Simulation summary

Formula  Case  Theory  Remark  Result
hydroxylated m-HfO2(-111), 2.3 terminal OH nm⁻² and 2.3 bridging OH nm⁻²  ordered monolayer of the silanetriol C4H12O3Si (O-H* + R-Si(OH)3 → O-Si(OH)2R* + H2O, R = butyl), 4.58 molecules/nm², 2 per cell  BEEF-vdW on rev-vdW-DF2 geometries  not checked against measurements; the silanes aren't cross-linked  energy change per molecule on reaction of the gas with the uncoated surface (negative if energy is released) -0.84 eV
bare GaN(10-10) surface  ordered monolayer of the carboxylic acid C13H10O2 (R-COOH → RCOO* + H*, R = biphenyl-4-yl, H* on a surface anion), 4.06 molecules/nm², 2 per cell  rev-vdW-DF2  not checked against measurements  energy change per molecule on reaction of the gas with the uncoated surface (negative if energy is released) -3.79 eV; area-normalised energy of reaction between the uncoated substrate and the vapour (negative when exothermic) -15.4 eV/nm²